{"formula": "BiCu₂Mg₂Sb", "sg": "P4̄m2, No. 115", "xc": "BEEF-vdW", "calculated E_gap [eV]": 0.00}